D019 GaFe3, -3% (0001) biaxial strain, out-of-plane dimension fixed by GGA-PBEsol -> net spin moment 1.4 Bohr magnetons per atom
monoclinic Cr2CaS4 (P2/m), 120° spin spiral by LDA+U -> net spin moment 0.0 Bohr magnetons per atom
rhombohedral PtRuSr8O12 (R-3) by HSE -> net spin moment 0.1 Bohr magnetons per atom
tetragonal Pd9CoFe2 (P4/mmm), applied [001]–[100] shear of +2.25% by optPBE-vdW -> net spin moment 1.0 Bohr magnetons per atom
hexagonal Cu3V (P63/mmc) by r²SCAN -> net spin moment 0.0 Bohr magnetons per atom
tetragonal Ga7Fe5 (I4mm) by GGA-PBEsol -> net spin moment 0.7 Bohr magnetons per atom
tetragonal ZnEuSbF (P4/nmm), applied [001]–[100] shear of +2.25% by HSE -> net spin moment 1.8 Bohr magnetons per atom
Y3Co7Pt2 (R-3m) by BEEF-vdW -> net spin moment 0.7 Bohr magnetons per atom